Calculated properties

| Formula | Space group | Method | Result | expt. |
|---|---|---|---|---|
| kesterite-type copper zinc tin sulfide | - | r²SCAN | lattice parameter a 5.413 angstrom; unit-cell edge length c 10.82 angstrom; density 4.604 g/cm3; mean nearest-neighbour (NN) spacing 2.322 angstrom | a = 5.427, c = 10.848 Å (kesterite, X-ray diffraction), density 4.49 g/cm³ (tetragonal, directly measured density) |
| InCo$_{2}$Mn | Fm$\bar{3}$m, No. 225 | PET-OMat-S (machine-learned potential) | bulk modulus B$_{0}$ 142 GPa | - |